| crystal | space group | case | method | remark | result |
|---|---|---|---|---|---|
| Au5Ag | #38 | - | DFT-HSE06 | - | density of states within about 0.4 eV of the Fermi level 0.260 states/eV per atom |
| Hf3SSe3Te2 | #156 | - | HSE06+D3(BJ) | - | density of states within about 0.4 eV of the Fermi level 0.131 states/eV per atom |
| Y5C | #166 | neutral C vacancy defect, 24 atoms/cell | BEEF-vdW | - | density of states within about 0.4 eV of the Fermi level 1.386 states/eV per atom |
| SrPd4Si | #51 | neutral Pd vacancy defect (site 1 of 3), 24 atoms/cell | AM05 | - | density of states within about 0.4 eV of the Fermi level 0.352 states/eV per atom |
| MoAl5 | #15 | Fe at the Al position (next to 9 Al and 3 Mo), substituted fraction x = 1/30 | HISS | - | density of states within about 0.4 eV of the Fermi level 0.138 states/eV per atom; spin polarisation near the Fermi level -1.86 %; net spin moment of the cell 2.952 μB; largest spin moment on one atom 2.870 μB |
| CoPt3CuNi3 | #5 | - | DFT-PBEsol | doubtful: it relaxed to a cell whose proportions differ from the given one's by over 8% | density of states within about 0.4 eV of the Fermi level 1.312 states/eV per atom; spin polarisation near the Fermi level -44.13 %; largest spin moment on one atom 1.867 μB; energy of mixing from CoPt3Ni4 and CoPt3Cu4 in the Imm2 structure 10.31 meV/atom |
| Ti10Al3Sb3 | #189 | neutral Ar at an interstitial site, 32 atoms/cell | v2-sregTM | - | density of states within about 0.4 eV of the Fermi level 0.764 states/eV per atom |
| ordered AlAs0.5Sb0.5 | #166 | Sn at the Sb position, substituted fraction x = 1/13 | r2SCAN+SOC | - | density of states within about 0.4 eV of the Fermi level 0.313 states/eV per atom |
| CaGa2Al | Pnma | neutral Ga interstitial, 32-atom cell | DFT-HSE06 | - | density of states within about 0.4 eV of the Fermi level 0.202 states/eV per atom |
| TaWMo14 | P4/mmm | Nb substituting for Mo (site 3 of 5), 1 in 28 | DFT-PBEsol | - | density of states within about 0.4 eV of the Fermi level 0.558 states/eV per atom |
| Ga3BN2As2 | #8 | - | DFT-PBEsol | - | density of states within about 0.4 eV of the Fermi level 0.076 states/eV per atom |
| Ba2Pt3PdZn4 | #115 | neutral Zn vacancy defect (site 1 of 3), 30 atoms/cell | r2SCAN+SOC | - | density of states within about 0.4 eV of the Fermi level 0.289 states/eV per atom |
| AuCu2AlS4 | #121 | Cd at the Al position, substituted fraction x = 1/4 | SOGGA | - | density of states within about 0.4 eV of the Fermi level 0.620 states/eV per atom |
| Hf2TiC3 | #164 | - | r2SCAN+rVV10 | - | density of states within about 0.4 eV of the Fermi level 0.139 states/eV per atom |
| Ir2Si | #62 | Cu at the Si position, dopant: Cu, 12.5% | DFT-r2SCAN | - | density of states within about 0.4 eV of the Fermi level 0.493 states/eV per atom |
| CoNiCuAl2 | P3m1 | - | DFT (LDA) | - | density of states within about 0.4 eV of the Fermi level 0.593 states/eV per atom |